Computed values

When Cd2SeTe (space group R3m) is calculated with r2SCAN+rVV10 (remark: doubtful: it includes the strain energy of another functional's geometry), the E − E(P3̄m1) is -91.36 meV atom⁻¹.
When LiSbS2 (space group P4/mmm) is calculated with DFT (PBEsol) (remark: doubtful), the E − E(P3̄m1) is -22.64 meV atom⁻¹.
When SiSn (space group P63mc) is calculated with PET-MAD-S 1.6 (machine-learned potential), the E − E(P3̄m1) is -23.49 meV atom⁻¹.
We ran DFT (PBE) on Li2MnF6 (space group P-31c) (remark: doubtful: it includes the strain energy of another functional's geometry) and found that its E − E(P3̄m1) is -20.11 meV atom⁻¹.
We ran r2SCAN meta-GGA on Li2AgF3 (space group C2/m) (remark: doubtful: it includes the strain energy of another functional's geometry) and found that its E − E(P3̄m1) is 72.01 meV atom⁻¹.
When SnSi₂ (space group I4/mmm, #139) is calculated with DFT (PBE) (remark: doubtful: it includes the strain energy of another functional's geometry), the E − E(P3̄m1) is 188.4 meV atom⁻¹.
When yttria (space group P6/mmm, #191) (starting from the P6̄2m structure) is calculated with SevenNet-0 (machine-learned potential), the E − E(P3̄m1) is 168.3 meV atom⁻¹.
When lanthana (space group P6/mmm, #191) (P321 before optimization) is calculated with DFT (PBE), the E − E(P3̄m1) is 209.0 meV atom⁻¹.
When H₂NiO₂ (space group P3m1, #156) is calculated with SCAN (remark: not the ground state; doubtful: it includes the strain energy of another functional's geometry), the E − E(P3̄m1) is 256.7 meV atom⁻¹.
We ran PBE+D4 on bismuth monoselenide (space group F4̄3m, #216) (remark: doubtful: it includes the strain energy of another functional's geometry) and found that its E − E(P3̄m1) is 498.9 meV atom⁻¹.